Within DFT-HSE06, orthorhombic Sc₂ZrIn (Pmmm) (remark: doubtful: it includes the strain energy of another functional's geometry) is found to have a formation energy per atom of -0.2 eV per atom. Within MACE-MPA-0 (machine-learned potential), rhombohedral Ag₄LiI₅ (R3̄m) is found to have a formation energy per atom of -0.5 eV per atom. tetragonal Sc₃RuPt₂ (P4/mmm) was studied in SCAN (remark: doubtful: it includes the strain energy of another functional's geometry), where its formation energy per atom equals -1.3 eV per atom. rhombohedral BeCd₄S₂Te₃ (R3m) was studied in DFT-PBEsol, where its formation energy per atom equals -0.4 eV per atom. Within DFT-PBEsol, ZrGe5Ta2C2 (I4/mmm) is found to have a formation energy per atom of 0.7 eV per atom. Within PET-OMAD-S (machine-learned potential), tetragonal CuGa₃Sb₂Te₂ (P4̄m2) is found to have a formation energy per atom of -0.2 eV per atom. hexagonal LiAlS₂ (lithium aluminum disulfide) (P6₃/mmc) was studied in DFT-PBEsol, where its formation energy per atom equals -1.1 eV per atom. Within DFT-PBEsol, monoclinic Ru₆Zn₄SiGe (C2/m) is found to have a formation energy per atom of -0.1 eV per atom. AgBiSBr2 (Cmcm) was studied in DFT (LDA), where its formation energy per atom equals -0.7 eV per atom. Within AM05, rhombohedral TiSiCSn (R3m) is found to have a formation energy per atom of 0.6 eV per atom. Within MACE-MPA-0 (machine-learned potential), LaGaSeS (Pm) is found to have a formation energy per atom of -1.4 eV per atom. triclinic Ca₄Sn₆AlZn (P1) was studied in PET-OMat-S (machine-learned potential), where its formation energy per atom equals -0.4 eV per atom. orthorhombic Al₂Ga₂N₂AsSb (Pmm2) was studied in DFT-PBEsol, where its formation energy per atom equals -0.3 eV per atom. Within DFT-PBEsol, MgCd2Zn5Se8 (P3m1) is found to have a formation energy per atom of -0.7 eV per atom. Within SevenNet-l3i5 (machine-learned potential), Ba2RuAlO6 (Fm-3m) (remark: not the ground state) is found to have a formation energy per atom of -2.2 eV per atom. CoNi2Al3 (P-3m1) was studied in DFT-PBEsol, where its formation energy per atom equals -0.6 eV per atom.